DFT results

MACE-MPA-0+D3(BJ) (machine-learned potential) gives monoclinic WMoSSe3 (space group P2/m) a volume of 19.9 Å³/atom.

SevenNet-l3i5 (machine-learned potential) predicts that Ge substituting for Ga (site 2 of 2) in Ag2CdZn3Ga2S8 (space group P1) (1 in 4) has a substitution energy of 1.17 eV.

DFT-HSE06 predicts that a P_Ni^0 center in tetragonal NiSiP2 (space group P-4m2) (32-atom cell) has a density of states within about 0.4 eV of the Fermi level of 0.210 states/eV per atom.

r2SCAN+D3(BJ)-ATM predicts that Ir substituting for Sr (4-fold site) in SrHfO3 (space group Cmcm) (1 in 8) has a calculated widest gap near the Fermi level of 1.428 eV and a calculated gap between filled and empty levels of 1.428 eV. In the lab, undoped SrHfO3 (cubic perovskite, Pm-3m) shows a band gap of 6.1 eV.

optB88-vdW gives a Bi_P center (site 3 of 3) in orthorhombic In4P2AsSb (space group Pmm2) (1 in 8) (remark: doubtful: it includes the strain energy of another functional's geometry) a substitution energy of 0.54 eV.

DFT-PBEsol gives a neutral Ni vacancy in NbIrNi4 (space group F-43m) (24-atom cell) a density of states within about 0.4 eV of the Fermi level of 1.213 states/eV per atom, a spin polarisation near the Fermi level of -3.10 % and a largest spin moment on one atom of 0.076 μB.

r2SCAN+rVV10 gives a Mo_W center in orthorhombic WAl3 (space group Pmm2) (1 in 8) a density of states within about 0.4 eV of the Fermi level of 0.317 states/eV per atom.

DFT-r2SCAN gives a Vac_I^0 center (next to 1 Ge) in tetragonal Cs2GeI4 (space group I4/mmm) (35-atom cell) a largest shift of a host atom of 0.361 Å.

B3PW91 predicts that orthorhombic MgZnGa2Al2O8 (space group Imm2) has a calculated band gap of 5.63 eV.

DFT-HSE06 gives a Ta_Ti center in monoclinic TiAl7 (space group C2/m) (1 in 9) (remark: doubtful: it includes the strain energy of another functional's geometry) a substitution energy of 0.09 eV.

SOGGA11 predicts that an Al_i^0 center in monoclinic Sr2In2Al (space group C2/m) (30-atom cell, from the pure elements) (remark: doubtful: it includes the strain energy of another functional's geometry) has a defect formation energy of 1.28 eV.

DFT-PBEsol gives Zn substituting for Li in K5LiSb2 (space group R-3m) (1 in 4) (remark: doubtful) a substitution energy of 0.87 eV.

vdW-DF-C09 gives rhombohedral YInSe2 (space group R-3m) a calculated widest gap near the Fermi level of 0.791 eV and a calculated gap between filled and empty levels of 0.791 eV.

DFT-r2SCAN gives a hexagonal Mg2PtAl(11-20) slab (space group P63/mmc) (10.9 Å film) a mean distance to the nearest neighbour of 2.628 Å, a distance between the film's outermost nuclei of 8.954 Å and a shortest distance between two atoms of 2.382 Å.

DFT-PBEsol gives a Vac_Zr^0 center in hexagonal ScZrPd4Ga2 (space group P-6m2) (32-atom cell) a density of states within about 0.4 eV of the Fermi level of 0.565 states/eV per atom.

HSEsol gives VRuRhZn (space group F-43m) a density of states within about 0.4 eV of the Fermi level of 0.248 states/eV per atom.